With r²SCAN, we obtain for Zr32N43 [No. 2] an E_f of -1.75 eV atom⁻¹.
Calculations on Mo2OS3 [No. 160] with r²SCAN yield an E_f of -1.21 eV atom⁻¹.
With r²SCAN+rVV10, we obtain for GaTeBr [No. 58] an E_f of -0.67 eV atom⁻¹.
With r²SCAN, we obtain for Zr4CAs [No. 36] an E_f of -0.81 eV atom⁻¹.
With r²SCAN, we obtain for TiFe2Si [No. 8] an E_f of -0.43 eV atom⁻¹.
Calculations on AgMg6GaSe8 [F-43m] with r²SCAN yield an E_f of -1.18 eV atom⁻¹.
With r²SCAN, we obtain for Pd6Ba9O2 [No. 146] an E_f of -1.03 eV atom⁻¹.
Calculations on BeCoSi [No. 62] with r²SCAN yield an E_f of -0.19 eV atom⁻¹.
With r²SCAN, we obtain for Pb2Ta2Sc3B8 [No. 47] an E_f of -0.75 eV atom⁻¹.
With r²SCAN, we obtain for AlCo [No. 74] (spin-paired calculation) an E_f of -0.28 eV atom⁻¹. In experiments on AlCo (Pm-3m), the formation enthalpy is -26.4 kcal/mol (298 K).
With r²SCAN+rVV10, we obtain for ZnTe [No. 136] an E_f of -0.47 eV atom⁻¹. Experiment gives ZnTe (F-43m) a formation enthalpy of -28.1 kcal/mol, or -0.609 eV/atom (298 K).
Calculations on Pt2NiCo5 [No. 10] with r²SCAN yield an E_f of -0.06 eV atom⁻¹.